First-principles data

| Formula | System | Functional | Remark | Result |
|---|---|---|---|---|
| a free-standing (100) film of 8 cation layers cut from tetragonal (P42/nmc) Hf0.5Zr0.5O2 | indexed on a 3.6 × 3.6 × 5.2 Å cell, Hf and Zr in alternate planes, with 3 H2O taken up on each face per 37 Å² cell | r2SCAN+rVV10 | not checked against measurements; it may have no barrier to the lower form; some molecules are loosely bound and turn easily; sensitive to the arrangement of H; only metastable; the k-mesh can miss a band edge | ionization energy averaged over both surfaces 6.54 eV; electron affinity referenced to the mean vacuum level of the two surfaces 1.89 eV; theoretical bandgap energy (counting any surface states) 4.66 eV |
| free-standing HfO2 slab (parent phase: antipolar orthorhombic Pbca, orientation: (001), cation layers: 6) | orientation given for a 10.0 × 5.2 × 5.0 Å bulk cell, top and bottom each with 2 × (O exchanged for 2 F) per 52 Å² | one-shot HSE06 on r2SCAN+rVV10 orbitals and geometries | this method missed its lab check; the k-mesh can miss a band edge | ionisation energy I from bulk E_v (mean of top and bottom faces) 9.91 eV |
| substrate-free ZrO2 film 6 cation layers thick, cut parallel to the (010) plane of the monoclinic P21/c crystal | clean surface | HSE06 on r2SCAN+rVV10 geometries | this method missed its lab check; the k-mesh can miss a band edge | ionisation energy I from bulk E_v (mean of top and bottom faces) 8.83 eV |